compound; space group; case; theory; remark; surface formation energy [J/m^2]
Sc4Pt2AgZn; R-3m; (11-20) surface plane, slab thickness = 11.6 Å; r²SCAN; -; 1.27
In3Ga2P3Sb2; Cm; (010) surface plane, slab thickness = 6.3 Å; HISS; doubtful: it includes the strain energy of another functional's geometry; 0.66
Rb2PBr5; I4mm; (100) surface plane, slab thickness = 15.4 Å; r²SCAN; -; 0.11
TaMo3; Fm-3m; (110) surface plane, slab thickness = 11.2 Å; HSE06; doubtful: it includes the strain energy of another functional's geometry; 3.22
MnNi2Cu; I4/mmm; (100) surface plane, slab thickness = 5.4 Å; PBEsol; -; 2.39
AgCuAu2Sn2; Cmme; (010) surface plane, slab thickness = 13.3 Å; r²SCAN; -; 0.75
La3PdGe3; Imm2; (100) surface plane, slab thickness = 10.6 Å; PBEsol; -; 1.06
V2Au; C2/m; (001) surface, 17.7 Å film; GAM; doubtful: it includes the strain energy of another functional's geometry; 1.47
Y4SnC2Bi; P-6m2; (11-20) surface plane, slab thickness = 7.2 Å; HISS; doubtful: it includes the strain energy of another functional's geometry; 1.08
PdAu2Zn2; R-3m; (10-11) surface plane, slab thickness = 10.8 Å; r2SCAN+SOC; doubtful: it includes the strain energy of another functional's geometry; 1.33
V2MoCr; Fm-3m; (110) surface plane, slab thickness = 6.3 Å; MS0; doubtful: it includes the strain energy of another functional's geometry; 3.12
zircon-type scandium arsenate; I4_1/amd; (110) surface plane, slab thickness = 4.8 Å; SCAN; doubtful: it includes the strain energy of another functional's geometry; 0.98
ZrTiSi2; Pmn2_1; (100) surface plane, slab thickness = 3.7 Å; MACE-MPA-0 (machine-learned potential); -; 1.85
Nb3Ni5Sb5; C2; (100) surface plane, slab thickness = 4.6 Å; PBEsol; -; 1.65
ScSbTe; Pnma; (010) surface plane, slab thickness = 4.0 Å; optB88-vdW; doubtful: it includes the strain energy of another functional's geometry; 0.64
TaRh2Al; P4/mmm; (110) surface plane, slab thickness = 10.2 Å; HSE03; doubtful: it includes the strain energy of another functional's geometry; 2.53
MnPt2Al; P4/mmm; (110) surface plane, slab thickness = 16.1 Å; LDA; "not the ground state; doubtful: it includes the strain energy of another functional's geometry"; 2.01
InAlS2; Ima2; (010) surface plane, slab thickness = 13.5 Å; mBEEF; doubtful: it includes the strain energy of another functional's geometry; 0.39
IrNi; I4_1/amd; (001) surface plane, slab thickness = 7.5 Å; MS-B86bl; -; 3.21
γ′-TaCo3; -; (311) surface plane, slab thickness = 4.3 Å; HSE06; doubtful: it includes the strain energy of another functional's geometry; 1.88
strontium orthosilicate; Fddd; (001) surface plane, slab thickness = 6.4 Å; HSE06; -; 0.73
cobalt pyrovanadate; C2/m; (010) surface plane, slab thickness = 8.5 Å; PBEsol; -; 0.49
RhCo; I41/amd; (101) surface, 13.0 Å film; PBEsol; -; 2.81
HfZr2Zn3; P4/mmm; (101) surface plane, slab thickness = 12.4 Å; r²SCAN; -; 2.05